Calculated properties

a dimolybdenum carbide (010)/boron subphosphide (10-11) Schottky contact was studied in r²SCAN+rVV10 with HSE06 band edges (remark: this method failed a lab check: a barrier's change between two metals on one substrate), where its electron barrier equals 1.42 eV and its hole barrier equals 1.78 eV.
the palladium ditelluride/4H-SiC(000-1) metal-semiconductor junction was studied in r²SCAN with HSE06 band edges (remark: this method failed its lab check), where its electron barrier equals 1.55 eV and its hole barrier equals 1.58 eV.